Simulation summary

Compound  Symmetry  Case  Functional  Remark  Result
Mg₂NbPd₃  P4/mmm  (101)-oriented surface, 14.1 Å slab  PET-OMat-S (machine-learned potential)  -  γ_surf 1.49 J/m^2
BaCaZn₂Ga₂  P3̄m1  -  r2SCAN+rVV10+SOC  -  DOS near E_F (about ±0.4 eV) 0.444 states/eV per atom
Sr₂Y₂O₅  C2/m  -  HSE06+BSE  -  n(589 nm) with excitonic effects 2.042
Pb₂CdSnTe₄  R3m  (112̄0)-oriented surface, 6.7 Å slab  GGA-PBEsol  -  ionisation energy 4.63 eV
magnesium diiodide (MgI₂)  R3̄m  two-dimensional (2D) nanosheet, 3-layer  HISS  -  conduction-band effective mass 0.37 m_0
As₂Te₅  C2/m  V_Te× center (2-fold site), 35-atom supercell, As-rich conditions  MS-B86bl  doubtful: it includes the strain energy of another functional's geometry  defect formation enthalpy ΔH_f 0.46 eV
BaCuAgO₂  C2/c  -  r2SCAN+rVV10  doubtful: it includes the strain energy of another functional's geometry  formation energy -1.46 eV atom⁻¹
TiTaMo4  Cmmm  (010) surface, 9.5 Å film  GGA-PBEsol  -  DOS near E_F (about ±0.2 eV) 1.708 states/eV per atom
Cr₄SnS₈  F4̄3m  (110)-oriented surface, 10.6 Å slab  HSE12s  -  total magnetic moment per atom 0.82 μB/atom
SrCaSi₄  I4̄m2  -  optB86b-vdW  doubtful: it includes the strain energy of another functional's geometry  formation energy -0.41 eV atom⁻¹
TiSn₄S₅Se₅  -  V_Se× center (site 1 of 5) in a sheet, supercell size: 30 atoms  GGA-PBEsol  doubtful: it relaxed to a cell whose proportions differ from the given one's by over 8%  ionisation energy 5.49 eV
GaAl₂B₂N₅  Imm2  (010)-oriented surface, 14.3 Å slab  r2SCAN+SOC  -  EA 1.83 eV
Hf₂Zr₃N₅  I4/mmm  (001)-oriented surface, 11.3 Å slab  HSE  doubtful: it includes the strain energy of another functional's geometry  γ_surf 1.57 J/m^2
Mg2Cd8S6TeSe3  Pm  -  HSE  -  formation energy -0.83 eV atom⁻¹
tetragonal CePdAl₃  -  -  r2SCAN+D3(BJ)  -  volume per atom 19.2 Å³/atom
Ti₂TaNbAl₁₀Hg₂  Pmm2  dopants far apart  r2SCAN+rVV10  doubtful: it includes the strain energy of another functional's geometry  energy change ΔE on forming the pair from isolated defects -0.840 eV
MnCrF₅  C2/c  Al_Mn center, on 1 of 4 sublattice sites  r²SCAN  -  total spin moment per cell 28 Bohr magnetons; highest spin moment of any atom 4.314 Bohr magnetons
YNi₂Zn₃  P6/mmm  Sr_Y center, on 1 of 6 sublattice sites  r²SCAN  -  DOS near E_F (about ±0.4 eV) 0.557 states/eV per atom
Ca4PtAu  P4/mmm  (101) surface, 16.2 Å film  vdW-DF-C09  -  DOS near E_F (about ±0.2 eV) 0.388 states/eV per atom
Fe6IrGa  R-3m  neutral Fe vacancy (next to 4 Fe, 3 Ga and 1 Ir), 32-atom cell  GGA-PBEsol  -  DOS near E_F (about ±0.4 eV) 0.859 states/eV per atom; spin polarization near the Fermi level -11.74 %; total spin moment per cell 56.76 Bohr magnetons; highest spin moment of any atom 2.545 Bohr magnetons
Ag₁₀In₃SnSb₂  Pm  V_Sb× center (next to 5 Ag, 2 In and 2 Sn), 32-atom supercell, elemental reference states  vdW-DF-cx  doubtful: it includes the strain energy of another functional's geometry  defect formation enthalpy ΔH_f 1.05 eV
NpPd₂Si₂  I4/mmm  Sb_Si center, on 1 of 10 sublattice sites  r²SCAN  not the ground state; doubtful: it includes the strain energy of another functional's geometry  ΔE_sub 0.52 eV
AgH₂SO₅  P1̄  V_Ag× center (site 1 of 2), supercell size: 36 atoms  LDA  -  total spin moment per cell 1 Bohr magnetons; highest spin moment of any atom 0.330 Bohr magnetons
In₃Al₂P₄As  Imm2  (010)-oriented surface, 8.1 Å slab  HSE  -  ionisation energy 5.63 eV
Ca2LaNbO6  Pc  Cl substituting for O (site 6 of 6), 1 in 24  HSE  -  ΔE_sub 3.27 eV
bcc molybdenum  -  Li_Mo center, on 1 of 32 sublattice sites  r²SCAN  -  cell parameter a 3.144 Å; average distance from the dopant site to its 8 nearest neighbors 2.747 Å; change in cell volume per atom -0.647 %
PbHfO3  C2/m  (110) surface, 11.2 Å film  r²SCAN  -  ionisation energy 5.24 eV
Ga₅P₂As₂Sb  C2  (100)-oriented surface, 13.4 Å slab  GGA-PBEsol  -  EA 3.86 eV
Y₉Cu₂Pd₂₂Au₃  P1  close dopant pair  SG4  -  DOS near E_F (about ±0.4 eV) 0.447 states/eV per atom
LuBiO₃  R3c  Sb_Bi center, dopant: Sb, 25%  HSE  -  cell parameter a 6.072 Å; cell length c 15.56 Å; average distance from the dopant site to its 6 nearest neighbors 2.534 Å; change in cell volume per atom 5.468 %
Ru3Ga  P63/mmc  -  HSE  -  formation energy 0.06 eV atom⁻¹
PuMn2Si2  I4/mmm  (100) surface, 7.6 Å film  GGA-PBEsol  -  DOS near E_F (about ±0.2 eV) 1.918 states/eV per atom; spin polarization near the Fermi level 62.25 %; highest spin moment of any atom 4.973 Bohr magnetons